Computed values

ordered Cd$_{0.25}$Hg$_{0.75}$Te (space group No. 160), at 0.5 GPa by Stillinger-Weber (force field) => lowest optical phonon at the zone centre (negative if imaginary) 27.25 cm⁻¹